{"formula": "reaction Ru(MeCp)2* → Ru(MeCp)* + (MeCp)* on Ru(0001) precovered with 7.5 CO per nm²", "case": "A = 1.59 nm²", "xc": "r²SCAN+rVV10//rev-vdW-DF2", "remark": "the same calculation in rev-vdW-DF2 missed its lab check on clean surfaces' barriers", "E_TS − E_IS, with the adsorbed reactant as initial state [eV]": 1.41}